Computed values

Task: estimate the rev-vdW-DF2 result for H-precovered Ru(0001) (11.8 H per nm²) with adsorbed RuO4 (slab area 1.02 × 10⁻¹⁴ cm² per cell) (remark: this method missed its lab check on clean surfaces; it may split as it lands; an adsorbed state may be short-lived; a ligand has nearly left the adsorbed molecule).
Answer: ΔΔE_ads vs. clean surface (positive = weaker binding) 1.29 eV